GGA-PBEsol predicts that zinc blende AlN with Sc on 37.5% of the cation sites (stress-free, one quasi-random Al30Sc18N48 cell) (remark: not checked against measurements) has a total energy relative to the wurtzite structure of 104.7 meV per formula unit.
LAK on r2SCAN geometries gives an O atom (bonded to 1 In, 1 Ga and 2 Zn; 2.83 Å from the defect) at an O vacancy holding two H (charge 0; as two H on metals; the missing O was bonded to 2 In and 2 Zn; nearest metals Zn at 1.8 Å, Zn at 2.0 Å, In at 2.2 Å, Ga at 3.4 Å and Ga at 3.5 Å) in amorphous InGaZnO4 quenched at 270 K/ps (remark: such values missed their lab check; a learned potential made the glass; includes a lasting rearrangement of the glass) a ¹⁷O C_Q of 1.07 MHz.
RPBE gives tungsten (W) (Im-3m, cubic) (compressed along the [110] axis, cell otherwise free to relax) a true stress in compression at 11.1% strain of 35.5 GPa, a true stress in compression at 12% strain of 35.2 GPa, a true stress in compression at 12.5% strain of 34.2 GPa, a true stress in compression at 13% strain of 32.2 GPa and a true stress in compression at 14% strain of 24.6 GPa.
ωB97X-D3(BJ) predicts that gaseous AlMe(NHMe)⁻ (singlet, anion of: methyl(methylamido)aluminium) has a distance between the central Al atom and a coordinating C atom of 2.057 Å, an Al-N internuclear distance of 1.854 Å and a bond angle ∠(C–Al–N) of 97 °.
ωB97M(2)//PBE0-D3(BJ) predicts that the gas-phase reaction HfCp2Me2 + H2O → HfCp2Me(OH) + CH4 (remark: not checked against measurements) has a reaction enthalpy at 298 K of -155.2 kJ mol⁻¹.
r2SCAN+rVV10 gives rutile-phase TiO2 ((110) film clamped to the lattice of RhO2, space group Cmm2, the ideal rutile cell's axes a ≤ b) (remark: not checked against measurements; undoped rutile TiO2 comes out much too soft) an average Ti polar off-centering along a of 0.000 Å, a polar displacement parallel to b averaged over titanium sites of 0.000 Å and an average c-axis polar displacement of titanium atoms of 0.127 Å.
GGA-PBEsol predicts that polar o-Hf0.5Zr0.5O2 with 18.8% of the cations replaced by Y and 4.69% of the O sites left vacant as compensation (unstressed, one Hf13Zr13Y6O61 special quasi-random structure, single-domain, long axis labelled 1, positive 3 along the polarization relative to the fluorite parent phase) (remark: not checked against measurements; the polar phase is strongly distorted; a more distorted form of the stress-free polar phase is lower; functionals disagree widely) has an e33 of -0.60 C m⁻².
HSE06-D3(BJ)//r2SCAN+rVV10 with a CCSD(T) cluster correction predicts that the etch step (*O)SiF3 + H(g) → *O• + SiHF3(g) (H• breaking the last Si-O back bond, from the Si side; once the site has reacted with 2 HF) on α-cristobalite SiO2(101) with 4.9 F per nm² (1.63 nm² cell) (remark: not checked against measurements) has an energy of adsorption before the reaction step (negative if bound) of 0.00 eV, a reaction energy from the separated reactants to the separated products of 2.21 eV, an energy change from the separated reactants to the products as adsorbed, desorption not included of 1.84 eV and a desorption energy of the product molecule of 0.37 eV.
DD-RSH-CAM gives the Ag_{Hf} defect in hafnium oxide (HfO2) (Pca21, orthorhombic) a nearest-neighbour distance dNN of Ag (neighbour: O), charge -2 of 2.08 Å, an off-centre displacement of the Ag atom at charge -2 of 0.17 Å, a nearest-neighbour distance dNN of Ag (neighbour: O), charge -3 of 2.20 Å and an off-centre displacement of the Ag atom at charge -3 of 0.10 Å.
transition-state theory on r2SCAN+rVV10 predicts that bis(acetylacetonato)dicarbonylruthenium adsorbed on a full inhibitor layer of (dimethylamino)trimethylsilane (bound by SiMe3(NMe2) → SiC5H14N* + ½ H2; 1.9 per nm²) on bare (0001) face of ruthenium (10 Pa gas pressure, 1.57 nm² cell) (remark: not checked against measurements; the inhibitors move aside, over an unknown barrier; with estimated vibrations) has a log10 of the equilibrium fractional coverage by the intact molecule at 250 °C, ignoring reactions of -0.8.
r2SCAN meta-GGA gives a Ga atom (bonded to 4 O; 3.83 Å from the defect) at an O vacancy holding one H (charge -1; as H on metal; the missing O was bonded to 4 Zn; nearest metals Zn at 1.5 Å, Zn at 1.7 Å, In at 2.1 Å, Zn at 2.7 Å and Zn at 3.3 Å) in amorphous In-Ga-Zn oxide (In:Ga:Zn = 1:1:4) (remark: such values missed their lab check; a learned potential made the glass; it may ionize in a larger cell; metals trap two of the electrons, and in HSE06 such forms are almost never as stable as charge +1) a NQCC C_Q for Ga-71 of -14.3 MHz and an asymmetry ηQ of the quadrupole coupling tensor of 0.77.
r2SCAN+rVV10 predicts that Si-doped tetragonal ZrO2 (P42/nmc) with 18.8% of the cation sites substituted (fully relaxed, single Zr26Si6O64 SQS) (remark: not checked against measurements; the tetragonal cell is distorted, and is tetragonal only on average) has a shortest pseudocubic lattice parameter of 4.999 Å, a pseudocubic lattice parameter bpc, with apc ≤ bpc ≤ cpc of 5.030 Å and a largest pseudocubic lattice parameter of 5.238 Å.
rev-vdW-DF2 predicts that In in place of one Ni atom 0.3 Å below the Ni/Si-terminated NiSi(111) surface (axes b < a < c, In relaxes off the site) (remark: this method missed its lab check on pure metals; metastable, as the impurity lies lower away from the site; reference state: metastable, as a structure with a displaced host atom lies over 1 eV lower) has an E_segr from a like site at 4.0 Å depth to this site (negative if exothermic) of -2.65 eV.
LAK on r2SCAN geometries predicts that a Zn atom (neighbours O at 1.98, 1.99 and 2.23 Å; H at 1.65 Å; nearest metal Ga at 3.10 Å; 1.65 Å from the defect) at interstitial H (charge -1; as H on metal; nearest metals Zn at 1.6 Å, In at 2.0 Å, In at 3.3 Å, Ga at 3.4 Å and In at 3.6 Å) in amorphous In-Ga-Zn oxide (In:Ga:Zn = 2:2:1) (remark: such values missed their lab check; a learned potential made the glass; usually not the lowest form at this charge; includes a lasting rearrangement of the glass; the sign means little, as η is near 1) has a ⁶⁷Zn quadrupole coupling C_Q (eQV_zz/h) of 16.6 MHz and an asymmetry ηQ of the quadrupole coupling tensor of 0.99.
r2SCAN meta-GGA predicts that an O atom (bonded to 1 In, 1 Ga and 1 Zn; 1.62 Å from the defect) at an O vacancy holding two H (charge +2; as one H on metal and a hydroxyl; the missing O was bonded to 2 In, 1 Ga and 1 Zn; nearest metals In at 2.0 Å, In at 2.2 Å, Ga at 2.2 Å, Zn at 2.9 Å and Ga at 3.4 Å) in amorphous InGaZnO_x (In/Ga/Zn molar ratio 3/1/2) (remark: not checked against measurements; a learned potential made the glass; without the cell's charged background, about 0.2 eV higher per unit of positive charge; with the core hole its sign may differ) has an initial-state oxygen 1s core-electron binding energy minus its mean value in the film without defects of 0.64 eV and an initial-state O 1s core-level binding energy shift relative to the same atom in the defect-free structure of 0.69 eV.
PBEsol on HSE06 geometries gives the Va_{Si} defect in 3C-silicon carbide (3C polytype, charge -1, spin 3/2, about Td symmetry, nucleus: Si with 4 C at 1.88 to 1.89 Å, 4.73 Å from the atom with the most spin, mean of 12 alike) an integrated spin magnetization in the atom's Voronoi volume of -0.001 electrons.